{"formula": "Cu3Au-type VIr3", "case": "Ta_V, substituted fraction x = 1/8", "xc": "HSE06", "density of states within about 0.4 eV of the Fermi energy [states/eV per atom]": 0.338}